Calculations on Zr$_4$NbTe$_4$ (space group I4/m, No. 87) with DFT-r2SCAN yield a shear modulus of 25.0 GPa, a Young's modulus of 66.8 GPa, a Poisson ratio of 0.34, a density of 7.18 g/cm³, a hydrostatic bulk modulus of 68.9 GPa and a universal anisotropy index of 8.0.

Calculations on SrLa$_2$Sn$_2$ (space group P4/mbm, No. 127) with DFT-r2SCAN yield a volume of 34.4 Å³ per atom.

With r2SCAN+rVV10, we obtain for ThGeS$_4$ (space group I4$_1$/amd, No. 141) a hole mass (in the ab plane) of 1.4 m_e and a hole mass (along c) of 0.96 m_e.

Calculations on Y$_5$In$_2$Ge$_2$ (space group Cmce, No. 64) with DFT-r2SCAN yield an interband ε2 (0.5 eV) of 49, an interband ε2 (0.75 eV) of 39, an interband ε2 (1 eV) of 29, an interband ε2 (1.25 eV) of 22, an interband ε2 (1.5 eV) of 17 and an interband ε2 (2 eV) of 14.

With DFT-r2SCAN, we obtain for TiCrFeGa (space group F-43m) a bulk modulus of 143 GPa.

With DFT-r2SCAN, we obtain for Cu$_5$Ge$_2$ (space group R$\bar{3}$m, No. 166) a nearest neighbours (Cu–Ge) of 2.42 Å and a nearest neighbours (Cu–Cu) of 2.51 Å.

With DFT-r2SCAN, we obtain for MgIr$_3$B$_2$ (space group P6/mmm, No. 191) a mean Bader basin volume (Mg) of 6.1 Å³, a mean Bader basin volume (Ir) of 19.3 Å³ and a mean Bader basin volume (B) of 6.4 Å³.

With r2SCAN+rVV10, we obtain for ScSe$_5$ (space group Cmcm, No. 63) an elastic constant (C11) of 106 GPa, an elastic constant (C12) of 7.0 GPa, an elastic constant (C13) of 25.2 GPa, an elastic constant (C22) of 35.0 GPa, an elastic constant (C23) of 8.3 GPa and an elastic constant (C33) of 70.6 GPa.

Calculations on La$_3$Ga$_3$Al$_2$ (space group Cmcm, No. 63) with DFT-r2SCAN yield a computed band gap of 0.00 eV.

Calculations on MnAuO$_3$ (space group P2$_1$/m, No. 11) with r2SCAN+U shifted to the HSE06 gap yield a refractive index at 589 nm (at 41° from a) of 2.19, a refractive index at 589 nm (at 48° from c) of 2.60 and a refractive index at 589 nm (along b) of 2.61.

With DFT-r2SCAN, we obtain for YNbO$_4$ (space group C2/m, No. 12) an electron density of states mass of 1.4 m_e, an effective density of conduction states at 300 K of 4.3e+19 per cm³, a distance to the next conduction band of 0.39 eV, a hole mass of 11 m_e, a hole density of states mass of 21 m_e and an effective density of valence states at 300 K of 2.4e+21 per cm³.

With r2SCAN+rVV10, we obtain for RbAg$_3$TeSe (space group C2/m, No. 12) a nearest neighbours (Ag–Se) of 2.59 Å, a nearest neighbours (Ag–Te) of 2.75 Å and a nearest neighbours (Rb–Se) of 3.49 Å.

With DFT-r2SCAN, we obtain for Fe$_2$Pt$_3$Cu$_2$ (space group Cmmm, No. 65) a volume of 13.5 Å³ per atom.

With r2SCAN+rVV10, we obtain for CdI2-type ZrSe$_2$ a bulk modulus of 34 GPa.

With r2SCAN+rVV10, we obtain for BaAu$_2$SiTe$_4$ (space group I$\bar{4}$2m, No. 121) a density of 7.19 g/cm³.

Calculations on Rh$_2$CuBi (space group Fm$\bar{3}$m, No. 225) with DFT-r2SCAN yield a states at the Fermi level per eV per atom of its element (Rh 4d) of 1.02, a states at the Fermi level per eV per atom of its element (Cu 3d) of 0.12, a states at the Fermi level per eV per atom of its element (Bi 6s) of 0.14 and a states at the Fermi level per eV per atom of its element (Bi 6p) of 0.43.

With DFT-r2SCAN, we obtain for L12 FePd$_3$ a unscreened plasma energy of free electrons of 5.63 eV, a plasmonic quality −ε1/ε2 at 633 nm of 0.38, a sunlight absorbed by an opaque piece of 32 %, a daylight through a 10 nm film of 16 % and a mean interband ε2 from 800 to 2500 nm of 41.

Calculations on K$_2$CuSi$_4$O$_{10}$ (space group P2$_1$/m, No. 11) with DFT-r2SCAN yield a computed band gap of 2.17 eV.

Calculations on PtC$_6$N$_4$H$_{12}$Cl$_2$ (space group P$\bar{1}$, No. 2) with DFT-HSE06 yield a computed band gap of 4.36 eV.

With DFT-r2SCAN, we obtain for Ag2SeO4 (space group Fddd) a distance to the next valence band of 0.00 eV.

Calculations on ZrMnGa (space group Imma, No. 74) with DFT-r2SCAN yield a reflectance (450 nm) of 45 %, a reflectance (550 nm) of 49 %, a reflectance (633 nm) of 52 % and a reflectance (650 nm) of 52 %.

With DFT-r2SCAN, we obtain for V13Fe3 (space group Amm2) a mean Bader charge (V) of 0.27 e and a mean Bader charge (Fe) of -1.18 e.

Calculations on Mn$_6$Si$_2$B (space group P$\bar{6}$2m, No. 189) with DFT-r2SCAN yield a mean interband ε2 from 800 to 2500 nm of 27.

Calculations on Li$_2$UHf$_2$S$_6$ (space group C2/m, No. 12) with DFT-r2SCAN yield a states at Fermi level with spin-orbit coupling of 0.33 per eV per atom.